We ran HSE06 hybrid DFT on HfTa2Ge2 (space group P4/mbm) and found that its density of states N(E) averaged over approximately EF ± 0.2 eV is 0.175 states/eV per atom.
We ran PBEsol+SOC on RuBi2AlO6 (space group R-3) and found that its density of states N(E) averaged over approximately EF ± 0.2 eV is 0.448 states/eV per atom, its largest atomic spin magnetic moment is 0.676 μB and its maximum absolute local orbital moment is 0.052 μB.
We ran DFT (PBEsol) on Ni3Au2AgIn2 (space group Amm2) (remark: doubtful: the average over energy may be far from the value at the Fermi level itself, and can even change the other way) and found that its density of states N(E) averaged over approximately EF ± 0.2 eV is 0.548 states/eV per atom.
When NiPtAgCuGa4 (space group Pmm2) (at the lattice parameters of NiPtAgCuAl4) is calculated with DFT (PBEsol), the density of states N(E) averaged over approximately EF ± 0.2 eV is 0.327 states/eV per atom.
We ran r2SCAN-L on Ta5Pt (space group C2/m) and found that its density of states N(E) averaged over approximately EF ± 0.2 eV is 0.654 states/eV per atom.
We ran DFT-LDA on Hf2Mo (space group C2/m) and found that its density of states N(E) averaged over approximately EF ± 0.2 eV is 0.907 states/eV per atom.
When TiPd5Si (space group P4/mmm) is calculated with r2SCAN+D3(BJ)-ATM, the density of states N(E) averaged over approximately EF ± 0.2 eV is 0.424 states/eV per atom.
We ran HSE06 hybrid DFT on Rh3NiAl6 (space group Amm2) (pressure: 8 GPa) and found that its density of states N(E) averaged over approximately EF ± 0.2 eV is 0.337 states/eV per atom.